First-principles data

crystal	space group	case	theory	result
tetragonal ZnCdTe2	I-42d, #122	gap: HSE06, wavelength: 589, thickness: 500	r²SCAN with independent particles and HSE06's gap, where absorption reaches 1 per μm	absorption onset (α = 1 μm⁻¹) 1.83 eV
cubic Pt2Ba	Fd-3m, #227	-	r²SCAN+rVV10	calculated E_gap 0.0 eV